Formula, System, Theory, Remark, "pre-reaction IR intensity summed over their stretching modes, with the field perpendicular to the surface [km/mol]"
otherwise H-saturated Si(110) surface, "cell's unreacted Si-H bonds (8, held in place) around the step SiH3* → SiH* + H2(g) (at two bonded surface atoms (Ge-SiH3 and Ge-H)), A_cell = 1.3 nm²", PBEsol Born charges, "not checked against measurements; rough, from few k-points", 50
H-terminated Si0.5Ge0.5(100)-(2×1) (one H per dimer atom), "cell's unreacted Si-H bonds (1, held in place) around the step Si-H* + Hf(NMe2)4 → Si-Hf(NMe2)3* + HNMe2, A_cell = 1.2 nm²", PBEsol Born charges, "not checked against measurements; one random arrangement of the alloy; rough, from few k-points", 13